aqueous-phase reaction of H3PO4, aided by H3O⁺, with the silicon nitride model compound Si(NH2)2(OH)-N(SiH3)2 to break the Si–N bond, extra explicit H2O: 3, etchant: 1 mol/L, preassociated, mechanism: associative by PBE0-D3(BJ)/SMD//B3LYP-D4 (remark: this method missed its lab check; in ωB97M-V/SMD it lies below a neighboring minimum, so is no barrier from that side) => Gibbs free energy change at 25 °C from the separated reactants to transition state 1 (Si-O bond-forming step) -14.7 kJ/mol
the aqueous cleavage of the B-O bond of BF2-OSi(OH)3 (a cluster model of borosilicate glass) by HF2⁻ with NH4⁺, 3 further explicit waters, etchant at 1 mol/L, its parts already together, associative path by ωB97M-V/SMD//B3LYP-D4 (remark: this method missed its lab check; no saddle was found, so a constrained structure stands in for it) => free energy of TS1 (B–F formation with H transfer) relative to the isolated reactants at 25 °C 9.5 kJ/mol, ΔG‡ for B-O bond cleavage via TS3 measured from the separated reactants at 25 °C 48.0 kJ/mol
OH⁻ attack on a Si(OSiH3)F2-OSiH3 cluster representing SiO2 with Si–O bond rupture in aqueous medium, +1 explicit H2O, [etchant] = 1 M, associative route by LC-ωPBE-D3(BJ)/SMD//B3LYP-D4 (remark: this method missed its lab check; in ωB97M-V/SMD it lies below a neighboring minimum, so is no barrier from that side; with so few waters the separated reactants lie too high, so the etchant seems too reactive) => free energy of TS1 (Si–O formation with H transfer) relative to the isolated reactants at 25 °C 27.3 kJ/mol
the aqueous oxidation of the Ge-Si bond of Ge(OH)F2-SiH3 (a cluster model of SiGe) by peracetic acid, 3 further explicit waters, etchant at 1 mol/L, multistep oxidation by r2SCAN-D4/SMD//B3LYP-D4 (remark: this method missed its lab check; no saddle was found, so a constrained structure stands in for it) => Gibbs energy of the first transition state relative to the separated reactants (Si-O forms, Ge-Si breaks and 2 H transfers, 25 °C) 32.5 kJ/mol